Compound  Space group  Functional  net magnetization [Bohr magnetons per atom]
monoclinic B2 Ca1 O6 Zr1  C2/m, #12  r2SCAN+rVV10  0.00